DFT results

Calculations on S added to a Si dangling bond backed by two C and one N, near the interface between nitrided SiO₂ and the (112̄0) face of 4H-SiC (interface 2, 0.7 Å inside the 4H-SiC) with hybrid DFT (HSE06) (remark: one site in one model; a lower structure may be missing; this method missed its lab check) yield a 0/-1 CTL referenced to the 4H-SiC VBM of 1.46 eV.